indium chromium vanadium telluride InCr3VTe8 (R3m, no. 160), neutral Cr-on-Te antisite defect (next to 3 Cr and 1 In), 26-atom simulation cell by DFT-PBEsol -> DOS within ~0.4 eV of E_F 0.488 states/eV per atom, DOS spin polarization near E_F 59.95 %, net spin magnetic moment per cell 25.52 Bohr magnetons, highest spin magnetic moment among all atomic sites 3.995 Bohr magnetons
zirconium titanium germanide Zr2Ti3Ge4 (P21/c, no. 14), (010) face, d_slab = 13.8 Å by DFT-PBEsol -> calculated band gap 0.0 eV
NiAu4 (I4/m) by EAM (force field) -> modulus of rigidity (Hill average) 33.46 GPa, E_VRH 94.10 GPa, elastic stiffness coefficient c11 202.7 GPa, elastic stiffness coefficient c12 141.5 GPa, elastic stiffness coefficient c13 157.2 GPa, elastic stiffness coefficient c33 189.0 GPa
Al5P3Sb2 (100) surface (Imm2, no. 44), d_slab = 8.1 Å by DFT-HSE06 -> mean NN distance 2.401 Å, film thickness measured between the outermost atomic centers 7.125 Å, closest atom–atom distance 2.318 Å